{"formula": "AmSiO4", "sg": "I41/amd", "xc": "r²SCAN", "bulk modulus B [GPa]": 164}
{"formula": "LiFe3Rh4", "sg": "Im-3m", "case": "neutral vacant Fe site", "xc": "r²SCAN", "vacancy-induced Δμ_tot [μ_B]": -3.9}
{"formula": "YCoWO6", "sg": "Pna21", "xc": "r²SCAN", "net spin moment [μB/atom]": 0.00}
{"formula": "(100) Hf3Re3N surface", "sg": "Fd-3m", "xc": "PBEsol", "surface energy σ [J/m²]": 3.12}
{"formula": "Fe4Co3Pt", "sg": "R-3m", "xc": "r²SCAN", "density [g/cm³]": 10.13, "energy relative to the most stable decomposition products [meV atom⁻¹]": 55, "E_coh per atom [eV atom⁻¹]": 5.01, "DOS(EF) [per eV per atom]": 0.80}
{"formula": "(211) MoReSi4 surface", "sg": "P4/mmm", "xc": "r²SCAN", "E_vac − EF [eV]": 4.75}
{"formula": "GaN", "sg": "P4/nmm", "xc": "r2SCAN+rVV10", "net spin moment [μB/atom]": 0.00}
{"formula": "K2HfSi3O9", "sg": "P63/m", "xc": "HSE06", "theoretical smallest valence-to-conduction band separation at the same k-point [eV]": 6.78, "density [g/cm³]": 3.77, "energy relative to the most stable decomposition products [meV atom⁻¹]": -15}
{"formula": "Mo3Ge2Si4", "sg": "Fmmm", "case": "compare: mixture", "xc": "RPBE", "Eg (RPBE) [eV]": 0.00}
{"formula": "YCuMg3S5", "sg": "C2/m", "xc": "r²SCAN", "mean atomic volume [Å³ per atom]": 18.2}
{"formula": "CsCaAu2As2", "sg": "P-3m1", "xc": "r²SCAN", "theoretical band-gap energy [eV]": 0.00}
{"formula": "CaMn2O4", "sg": "Fddd", "xc": "r2SCANh", "largest atomic magnetic moment [μ_B]": 3.25, "saturation magnetisation μ_0M_s [T]": 0.00, "FM stabilisation energy against the most favourable competing order [meV per magnetic atom]": -64, "experiment": "CaMn2O4 (orthorhombic, Pbcm): ordered moment = 3.6 μB (for Mn, 4.2 K)"}